BEEF-vdW gives a calcium-on-barium substitution (Ca<sub>Ba</sub>) (9-fold site) in trigonal Ba<sub>3</sub>SrPt<sub>2</sub>O<sub>9</sub> (space group P-3m1, No. 164) (1 in every 6 substituted) a density of states within about 0.4 eV of the Fermi level of 0.677 states/eV per atom.

SCAN+rVV10 predicts that triclinic La<sub>2</sub>W<sub>2</sub>O<sub>9</sub> (space group P-1, No. 2) (remark: doubtful: it includes the strain energy of another functional's geometry) has a formation energy of -3.09 eV/atom. Experiment gives La2W2O9 (P-1) a formation enthalpy of -3707 kJ/mol, or -2.955 eV/atom.

r2SCAN gives a nitrogen-on-oxygen substitution (N<sub>O</sub>) in hexagonal lanthanum yttriate (space group P-6m2, No. 187) (1 in every 18 substituted) a substitution energy of 5.37 eV.

PBEsol gives a (10-10) slab of Ti<sub>2</sub>Ge (ca. 12 Å thick, outermost titanium exchanged for zirconium) a calculated band gap of 0.00 eV.